Calculated properties

Vacancy-assisted Pt migration in tantalum disilicide (space group P6222, no. 180) (occupying the Si lattice site, associated with a missing Si atom) was studied in PBEsol on r2SCAN geometries (remark: not checked against measurements; activation energies built on it missed their lab check), where its E_m along [001] equals 0.88 eV, its upper bound on the barrier to 3D long-range migration, E_m equals 0.89 eV and its highest transition-state energy among the impurity hops, referenced to the ground-state impurity–vacancy complex equals 0.88 eV.